First-principles data

Ca-Au-Ga compound Ca2Au2Ga3 in C2/m, No. 12; r²SCAN; width of hyperbolic range: 0.00 eV; mean interband ε2 from 800 to 2500 nm: 45